First-principles data

Calculations on silver lithium zinc telluride (AgLiZnTe2) [P3m1] (on the lattice of NaLiZnTe2) with DFT-PBEsol yield a calculated band gap of 0.42 eV. When SiC (phase not stated) at ambient pressure is measured, the hole mobility is 40 cm²/(V s) (single crystal, 300 K). With PBEsol on HSE06 bands + SOC, we obtain for SiC [Imm2] (at 8 GPa) (remark: doubtful) a hole mobility at 300 K (mean over directions) of 778.3 cm²/(V s). With DFT-PBEsol, we obtain for nickel germanide (Ni2Ge) [P6_3/mmc] (+2% biaxial strain in the (0001) plane) a lowest optical phonon at the zone centre (negative if imaginary) of 75.63 cm⁻¹. With BEEF-vdW, we obtain for the Al-Pt-In compound AlPt2In [Pmm2] a formation energy of -0.60 eV/atom. With PET-OMAD-S (machine-learned potential), we obtain for the Au-Zn compound Au7Zn [Fm-3m] a lowest optical phonon at the zone centre (negative if imaginary) of 37.02 cm⁻¹. With HISS, we obtain for tetragonal YC2 [I4/mmm] (-2% biaxial strain in the (001) plane) (remark: without LO-TO splitting) a highest zone-center phonon frequency of 1776 cm-1. With WC, we obtain for the Zr-Au compound Zr3Au [P4/mmm] (on the lattice of Nb3Au) a density of states within about 0.2 eV of the Fermi level of 1.135 states/eV per atom, a mean Fermi velocity of 3.512 10⁵ m/s, a Drude plasma energy (mean over directions) of 5.501 eV, a Drude plasma energy (in the basal plane) of 5.792 eV, a Drude plasma energy (along c) of 4.867 eV and a resistivity times mean free path, ρλ (mean over directions) of 7.507 10⁻¹⁶ Ω m². With HISS, we obtain for CaF2-type NiSi2 (+2.25% shear strain between [110] and [001]) (remark: without LO-TO splitting) a highest zone-center phonon frequency of 356 cm-1. With DD-r2SCANH, we obtain for Y2S2Se [Immm] a calculated band gap of 3.17 eV. With PET-OMat-S (machine-learned potential), we obtain for copper cobalt palladium arsenide (CuCoPd2As2) [P-4m2] (remark: without LO-TO splitting) a highest zone-center phonon frequency of 239 cm-1. With WC, we obtain for CsH2I [Pmmn] a mean electron effective mass of 1.09 m_e. With DFT-PBEsol, we obtain for MgHg3ZnTe5 [R3m] a volume of 32.9 Å³/atom.